Calculations on a Pt atom (bonded to 9 Pt at 2.67 to 2.92 Å and 1 Hf at 3.44 Å; in the electrode's outer plane) in a stack of Pt/a-HfO<sub>2</sub>/Pt junction with (111)-oriented electrodes with PBEsol ΔSCF on r²SCAN geometries (remark: atoms' shifts narrowly missed their lab check; one small model of the interface; the stack has a lower, rebuilt form) yield a core-level Pt 4f binding-energy shift (relative to the mean line inside the electrode) of -0.19 eV, an initial-state part of the Pt 4f shift (relative to the mean line inside the electrode) of -0.34 eV and a final-state (screening) part of the Pt 4f shift (relative to the mean line inside the electrode) of 0.15 eV.

Calculations on a Pt atom (bonded to 12 Pt at 2.73 to 2.85 Å; 4.5 Å into the electrode from the electrode's outer plane) in a stack of amorphous SiO2 between Pt(111) electrodes with PBEsol ΔSCF on r²SCAN geometries (remark: atoms' shifts narrowly missed their lab check; one small model of the interface; the stack has a lower, rebuilt form) yield a core-level Pt 4f binding-energy shift (relative to the mean line inside the electrode) of -0.01 eV, an initial-state part of the Pt 4f shift (relative to the mean line inside the electrode) of -0.01 eV and a final-state (screening) part of the Pt 4f shift (relative to the mean line inside the electrode) of 0.00 eV.

With HSE06 ΔSCF on r²SCAN geometries, we obtain for interstitial Pt in alpha-Al2O3 (space group R-3c) (charge 0, atom: Pt with 3 O at 1.91 to 2.37 Å and 4 Al at 2.20 to 2.43 Å, part of the defect) (remark: such values missed their lab check, which had only other elements) a core-level Pt 4f binding-energy shift (relative to Pt on Al's site at charge +1) of -5.22 eV.

With LAK ΔSCF on r²SCAN geometries, we obtain for a Pt atom (bonded to 9 Pt at 2.75 to 2.85 Å and 1 Zr at 2.77 Å; in the electrode's outer plane) in a stack of amorphous ZrO2 between Pt(111) electrodes (remark: atoms' shifts narrowly missed their lab check; one small model of the interface) a core-level Pt 4f binding-energy shift (relative to the mean line inside the electrode) of -0.06 eV.